Computed values

* low-density amorphous InGaZnO4 (4.75 g/cm³), H atom (neighbours Zn at 1.80 Å (which has 3 O), In at 1.95 Å (5 O), Zn at 2.07 Å (3 O); nearest O at 2.66 and 2.77 Å; H at 2.17 Å) at an O vacancy holding two H (charge +1; as two H on metals; the missing O was bonded to 1 In and 3 Zn; nearest metals Zn at 1.8 Å, In at 2.0 Å, Zn at 2.1 Å, Zn at 3.0 Å and Zn at 3.1 Å): HSE06 on r²SCAN geometries (remark: a learned potential made the glass; the structure isn't a minimum in HSE06; this form is never the stable one in HSE06) s-projected atomic spin population (PAW sphere) 0.040 electrons